Fe6CoNi3 (Amm2) was studied in PET-OMat-S (machine-learned potential) (remark: doubtful: the cell and its end members may not have kept one structure), where its mixing energy relative to Fe₃Co₂ and Fe₃Ni₂ in the Fmmm structure equals 21.73 meV atom⁻¹. Fe₃CoNi (Cmcm) was studied in LDA (remark: doubtful: it includes the strain energy of another functional's geometry), where its mixing energy relative to Fe₃Co₂ and Fe₃Ni₂ in the Fmmm structure equals 43.11 meV atom⁻¹.